Computed values

Task: estimate the PBEsol result for Pb₂Mn₂Yb (I4/mmm) (remark: not the ground state).
Answer: minimum optical phonon frequency ω_min at the Γ point (imaginary modes negative) 47.80 cm-1

Task: estimate the BEEF-vdW result for body-centered cubic Ta.
Answer: K_0 197 GPa
As measured, it has a bulk modulus of 190 GPa (298 K).